Computed values

| Compound | Symmetry | Theory | Formation energy [eV/atom] |
|---|---|---|---|
| In3Al2PSb4 | R3m, rhombohedral | optB88-vdW | -0.17 |